First-principles data

G0W0 from r2SCAN gives rubidium lanthanum sulfide (RbLaS2) in No. 166 (start: r²SCAN) a least direct gap by G0W0 from r2SCAN of 4.36 eV and an excess of the least direct gap over the band gap by G0W0 from r2SCAN of 0.26 eV.